Simulation summary

With transition-state theory on optB88-vdW//r2SCAN+rVV10 (no better than guessing on published processes), we obtain for the initial uptake of SnCl4 with no inhibitor on Si(100)-(2×1), with one H on each dimer atom versus amorphous SiO2 with 4.1 OH per nm² (precursor at 10 Pa) (remark: r2SCAN+rVV10 missed its lab check on sticking probabilities; first steps on ideal surfaces, not a film's selectivity; one patch of a glass that a learned potential made; the limits are for a further step that takes 1 s or no time; the slab has a lower form; this approach missed its lab check on selectivity; uptake on H-terminated Si may be too low; uptake on SiO2 may be too low) a lower-bound log10 uptake selectivity (rate on H-terminated Si over rate on SiO$_2$) at 250 °C of -6.4, a lower-bound log10 uptake selectivity (rate on H-terminated Si over rate on SiO$_2$) at 400 °C of -5.0, a lower-bound log10 uptake selectivity (rate on H-terminated Si over rate on SiO$_2$) at 550 °C of -6.0, an upper bound on log10 of the ratio of the uptake rate on H-terminated Si to that on SiO$_2$ at 250 °C of -4.2, an upper bound on log10 of the ratio of the uptake rate on H-terminated Si to that on SiO$_2$ at 400 °C of -3.1 and an upper bound on log10 of the ratio of the uptake rate on H-terminated Si to that on SiO$_2$ at 550 °C of -2.4.